First-principles data

When Si7Ge4Sn3 (Cm) (+2.4% biaxial strain in the (010) plane) is calculated with optB88-vdW, the volume is 25.5 Å³/atom.
When LaYTa2O8 (C2) is calculated with PBE (remark: doubtful), the mean electron mass is 1.34 m_e.
When Ru3Rh2NiAl6 (Immm) is calculated with SevenNet-l3i5 (machine-learned potential), the shear modulus (Hill average) is 65.14 GPa, the Young's modulus (Hill average) is 176.8 GPa, the Poisson's ratio (Hill average) is 0.357, the longitudinal speed of sound in a polycrystal is 6.218 km/s, the transverse speed of sound in a polycrystal is 2.933 km/s and the elastic Debye temperature is 414.4 K.
We ran PBEsol on Co3N (P6322, #182) and found that its volume is 9.2 Å³/atom.
We ran PBEsol on InGaAl2Sb4 (P-42m, #111) and found that its volume is 30.2 Å³/atom.
We ran HSE06 on TiSiO4 (P2, #3) and found that its calculated smallest direct gap is 5.782 eV.
When TaNbN2 (P4/mmm, #123) is calculated with SevenNet-l3i5 (machine-learned potential), the bulk modulus is 321 GPa.
We ran PBE on Ta4Co7Ag (C2/m) and found that its calculated band gap is 0.00 eV.
We ran PBE on beta-SiC (-1.5% uniaxial strain parallel to [001]) and found that its calculated band gap is 1.17 eV. Measurements on unstrained SiC (3C, F-43m) find a band gap of 2.2 eV (298 K).
When B2NP (Cm) (+1.2% uniaxial strain along [001]) is calculated with HSE06, the calculated band gap is 0.00 eV.
We ran PBE on CdBe4S4Te (R3m, #160) and found that its density is 3.691 g/cm³, its mean distance to the nearest neighbour is 2.180 Å, its lattice constant a is 3.691 Å, its lattice constant c is 46.25 Å and its mean distance from the Be site to its 4 nearest neighbours is 2.237 Å.
When Pd2GeSi (Pmn21, #31) (+1.5% strain along [001], no Poisson relaxation) is calculated with PBEsol, the calculated band gap is 0.00 eV.
We ran vdW-DF-cx on Ti2NbMoSi4 (Pmm2, #25) and found that its density of states within about 0.2 eV of the Fermi level is 0.492 states/eV per atom.
We ran rev-vdW-DF2 on NbMoSe4 (P-6m2, #187) and found that its volume is 21.3 Å³/atom.
We ran r²SCAN on a two-dimensional crystal of ZrSnS4 and found that its ionization energy is 6.92 eV.
We ran PBEsol on TaWN2 (Imm2) and found that its density of states within about 0.2 eV of the Fermi level is 0.351 states/eV per atom and its mean Fermi velocity is 5.418 10⁵ m/s.
We ran PBE on TaRhCo2 (P4/mmm) and found that its density of states within about 0.2 eV of the Fermi level is 0.803 states/eV per atom and its mean Fermi velocity is 3.193 10⁵ m/s.
When Hg4Zn4S5Se3 (Cm) (+1% uniaxial strain along [100]) is calculated with PBEsol, the longest distance from Hg to its first shell of neighbours is 2.647 Å and the mean transverse strain is -0.355 %.
When Ba2MnVO6 (Pmm2, #25) is calculated with PET-OMat-S (machine-learned potential), the lowest optical phonon at the zone centre (negative if imaginary) is -336.5 cm⁻¹.
We ran LDA on HfW2N3 (P-3m1) and found that its calculated band gap is 0.00 eV.
When SnSi2O6 (C222) (-1.5% biaxial strain in the (100) plane) is calculated with HSE06@PBE, the calculated smallest direct gap is 5.098 eV.
When LiOsCa2O6 (Fm-3m, #225) is calculated with PET-OMAD-S (machine-learned potential), the volume is 11.0 Å³/atom.
When RuVO4 (Cmmm, #65) is calculated with PBEsol, the volume is 9.9 Å³/atom.
We ran HSE06 on Ge2VSbTe5 (P3m1) (-1.5% biaxial strain in the (0001) plane) (remark: doubtful: the run may have ended in a false, metastable or unconverged electronic or spin state) and found that its largest spin moment on one atom is 2.473 μB.